Computed values

| formula | space group | system | theory | result |
|---|---|---|---|---|
| YSc3(BO3)4 | P-1 | free holes | r2SCAN + spin-orbit coupling | 900 K Seebeck coefficient when doped to 1e+18 carriers per cubic centimeter 848 μV/K; 900 K Seebeck coefficient when doped to 1e+19 carriers per cubic centimeter 649 μV/K; 900 K Seebeck coefficient when doped to 1e+20 carriers per cubic centimeter 451 μV/K; 900 K Seebeck coefficient when doped to 1e+21 carriers per cubic centimeter 254 μV/K |
| LaO2 | P-1 | - | DFT-r2SCAN | first moment of the normalized lanthanum partial phonon density of states 138 1/cm; first moment of the normalized oxygen partial phonon density of states 347 1/cm |
| PbPdF4 | I4/mcm | - | DFT-r2SCAN | avg. on-site spring constant k of Pb 91 N/m; avg. on-site spring constant k of Pd 356 N/m; avg. on-site spring constant k of F 98 N/m |
| lead(II) fluoride | Fm-3m | free holes | HSE06 + spin-orbit coupling | 600 K Seebeck coefficient when doped to 1e+18 carriers per cubic centimeter 902 μV/K; 600 K Seebeck coefficient when doped to 1e+19 carriers per cubic centimeter 704 μV/K; 600 K Seebeck coefficient when doped to 1e+20 carriers per cubic centimeter 506 μV/K; 600 K Seebeck coefficient when doped to 1e+21 carriers per cubic centimeter 307 μV/K |